Calculated properties

We ran r2SCAN on WSrBa2O6 (space group C2/m) and found that its calculated smallest valence-to-conduction band separation at the same k-point is 3.46 eV.
When CuBS2 (space group I-42d) is calculated with PBEsol, quasi-harmonic to first order, the PBEsol linear thermal expansion coefficient along the c axis at 300 K is 0.0 10⁻⁶/K.
When C15b Ni4MgLu is calculated with r2SCAN, the average volume per atom is 14 Å³/atom.
When Mn2CrC (space group Pnma) is calculated with PBE, the ρ is 7.74 g cm⁻³, the formation energy with respect to competing phases is 7 meV per atom, the cohesion energy is 5.03 eV atom⁻¹ and the total density of states (TDOS) at EF is 1.02 per eV per atom.
When LiAg3HfS4 (space group P-43m) is calculated with HSE06, the calculated VBM–CBM gap is 2.4 eV.
We ran G0W0@HSE06 on CrLiSe2 (space group P-3m1) and found that its smallest same-spin direct gap from G0W0 on top of HSE06 is 2.51 eV, its CBM exchange splitting (G0W0, HSE06 starting point) is 0.59 eV, its Eg (G0W0/HSE06) is 1.98 eV and its valence band edge spin splitting (HSE06+G0W0) is 0.16 eV.
We ran r2SCAN on U2O3(PO4)2 (space group I4/mmm) and found that its calculated VBM–CBM gap is 2.3 eV.
We ran PBE on ReCoF6 (space group R-3) and found that its largest site-resolved magnetic moment is 2.47 μB and its μ_0M_s is 0.00 T.
When LiPbF3 (space group P63) (gap: HSE06, wavelength: 589, thickness: 500) is calculated with r²SCAN+rVV10 with independent particles and HSE06's gap, where absorption reaches 1 per μm, the photon energy at which the absorption coefficient reaches 1 μm⁻¹ is 6.41 eV.
We ran r²SCAN+U on RuScMn2O6 (space group R3) and found that its ρ is 5.24 g cm⁻³ and its formation energy with respect to competing phases is 71 meV per atom.
When SnCaSr2Se4 (space group Cm) is calculated with r2SCAN, the formation energy from the elements is -1.9 eV atom⁻¹.
We ran r2SCAN on ThFe3N4 (space group I-42m) and found that its average volume per atom is 12 Å³/atom.
When HfSr2GeO6 (space group C2/m) is calculated with r²SCAN+rVV10, the formation energy from the elements is -3.2 eV atom⁻¹.
When RhO2H (space group Pmn2_1) is calculated with HSE06, the calculated VBM–CBM gap is 2.8 eV.
We ran r2SCAN on TlRuP2O8 (space group R-3) and found that its net spin moment is 0.0 Bohr magnetons per atom.
We ran r2SCAN on Be2Fe2Si (space group I4/mmm) (NSP calculation) and found that its average volume per atom is 9 Å³/atom.